Within r2SCAN meta-GGA, TaIr5 [Cmmm] is found to have a longest Ta–X distance (X = first-shell neighbor) of 2.765 Å.

Within r2SCAN+D3(BJ), monoclinic TaPtSe3Te [Cm] (-2.4% (100) biaxial strain) is found to have a longest Ta–X distance (X = first-shell neighbor) of 2.985 Å and a (100) out-of-plane strain of 2.550 %.

Within r2SCAN meta-GGA, orthorhombic TaW5 [Cmmm] (-3.6% [001] uniaxial strain) is found to have a longest Ta–X distance (X = first-shell neighbor) of 2.806 Å and a mean transverse normal strain of 1.209 %.

Within r2SCAN meta-GGA, orthorhombic Ta2O5 [Cmmm] (+1.6% (010) biaxial strain) is found to have a longest Ta–X distance (X = first-shell neighbor) of 2.182 Å and a (010) out-of-plane strain of -0.938 %.

Within r2SCAN meta-GGA, orthorhombic Co4ZrTaSi4 [Cmmm] (+1.6% (001) biaxial strain) is found to have a longest Ta–X distance (X = first-shell neighbor) of 3.050 Å and a (001) out-of-plane strain of -0.821 %.

orthorhombic TaPd2 [Immm] (+2.4% (001) biaxial strain) was studied in r2SCAN meta-GGA, where its longest Ta–X distance (X = first-shell neighbor) equals 2.943 Å and its (001) out-of-plane strain equals -1.900 %.

Within r2SCAN meta-GGA, orthorhombic TaAu [Cmme] (under an applied pressure of 20 GPa) is found to have a longest Ta–X distance (X = first-shell neighbor) of 2.993 Å and a ΔV/V0 of -8.262 %.

monoclinic Ta6O [C2/m] (-1.2% (001) biaxial strain) was studied in r2SCAN meta-GGA, where its longest Ta–X distance (X = first-shell neighbor) equals 2.247 Å and its (001) out-of-plane strain equals 1.235 %.

orthorhombic TaPt5 [Cmmm] was studied in r2SCAN meta-GGA, where its longest Ta–X distance (X = first-shell neighbor) equals 2.808 Å.

monoclinic Ta5Cr [C2/m] (-1% [001] uniaxial strain) was studied in r2SCAN meta-GGA, where its longest Ta–X distance (X = first-shell neighbor) equals 3.393 Å and its mean transverse normal strain equals 0.343 %.

monoclinic Sr2TaNbF14 [Pm] (-0.75% (001) biaxial strain) was studied in r2SCAN meta-GGA, where its longest Ta–X distance (X = first-shell neighbor) equals 2.009 Å and its (001) out-of-plane strain equals 0.662 %.

orthorhombic V2TaSn [Cmcm] (-2.25% (001) biaxial strain) was studied in r2SCAN meta-GGA, where its longest Ta–X distance (X = first-shell neighbor) equals 3.339 Å and its (001) out-of-plane strain equals 1.744 %.

monoclinic Ti2TaW5 [C2/m] (+4.5% (001) biaxial strain) was studied in r2SCAN meta-GGA, where its longest Ta–X distance (X = first-shell neighbor) equals 2.888 Å and its (001) out-of-plane strain equals -4.217 %.

Within r2SCAN meta-GGA, monoclinic TaNO [C2/m] (-4.5% [001] uniaxial strain) is found to have a longest Ta–X distance (X = first-shell neighbor) of 2.316 Å and a mean transverse normal strain of 1.443 %.

Within r2SCAN meta-GGA, orthorhombic TaPt2 [Immm] (under an applied pressure of 12 GPa) is found to have a longest Ta–X distance (X = first-shell neighbor) of 2.825 Å and a ΔV/V0 of -3.912 %.

M'-type LuTaO4 (-1.2% (100) biaxial strain) was studied in r2SCAN meta-GGA, where its longest Ta–X distance (X = first-shell neighbor) equals 2.204 Å and its (100) out-of-plane strain equals 0.723 %.

TaRh2 [Cmmm] (+1.6% biaxial strain in the (001) plane) was studied in r2SCAN meta-GGA, where its longest Ta–X distance (X = first-shell neighbor) equals 3.076 Å and its (001) out-of-plane strain equals -1.590 %.

Within r2SCAN meta-GGA, wolframite InTaO4 (-0.5% [010] uniaxial strain) is found to have a longest Ta–X distance (X = first-shell neighbor) of 2.127 Å and a mean transverse normal strain of 0.160 %.

Within r2SCAN meta-GGA, orthorhombic TaSi [Pnma] is found to have a longest Ta–X distance (X = first-shell neighbor) of 2.687 Å.

orthorhombic Ta2ZnAl [Amm2] (+1% (001) biaxial strain) was studied in r2SCAN meta-GGA, where its longest Ta–X distance (X = first-shell neighbor) equals 3.040 Å and its (001) out-of-plane strain equals -0.805 %.

Within r2SCAN meta-GGA, orthorhombic Ta4Au [Fmmm] is found to have a longest Ta–X distance (X = first-shell neighbor) of 3.432 Å.